Simulation summary

| formula | space group | method | hyperbolic bandwidth [eV] | average interband contribution to Im(ε) in the 800–2500 nm range |
|---|---|---|---|---|
| Y2Pt3Al | P63/mmc | r2SCAN meta-GGA | 0.00 | 33 |
| Hf6IrSe2 | P-62m | r2SCAN meta-GGA | 0.00 | 43 |
| SmAuPb | P63/mmc | r2SCAN meta-GGA | 0.01 | 41 |
| Ti5TaAl4 | P4/mmm | r2SCAN meta-GGA | 0.01 | 39 |
| BiInNbO6 | P42nm | r2SCAN meta-GGA | 0.40 | 1.3 |
| LaZrCu2 | P4/mmm | r2SCAN meta-GGA | 0.00 | 29 |
| Pd3Pt4Sb | I4/mmm | r2SCAN meta-GGA | 0.00 | 70 |
| ScPd5Al4 | P4/mmm | r2SCAN meta-GGA | 0.00 | 25 |
| CaNiCu2 | R-3m | r2SCAN meta-GGA | 0.00 | 37 |
| La2ScPd4Sn3 | P-4m2 | r2SCAN meta-GGA | 0.00 | 35 |
| LaCuC | C2/m | r2SCAN meta-GGA | 0.00 | 25 |
| Ca2Ni4InGe3 | P-4m2 | r2SCAN meta-GGA | 0.00 | 35 |
| SrPt2Zn2 | I4/mmm | r2SCAN meta-GGA | 0.00 | 33 |
| MgZr2Cu | P4mm | r2SCAN meta-GGA | 0.00 | 41 |
| LaO | P63/m | r2SCAN+rVV10 | 0.00 | 11 |
| BaSc4Al5 | P4/mmm | r2SCAN meta-GGA | 0.00 | 28 |